tetragonal K2TaNbO6 (P4mm, tetragonal) by the study of doping limits (r²SCAN, against HSE06's band edges) -> p-type Fermi level limit above Ev 0.95 eV, n-type Fermi-level pinning position below the conduction band edge -1.23 eV
orthorhombic ZnBeSe2 (Pmc21, orthorhombic) by the study of doping limits (r²SCAN, against HSE06's band edges) -> p-type Fermi level limit above Ev -0.75 eV, n-type Fermi-level pinning position below the conduction band edge 0.91 eV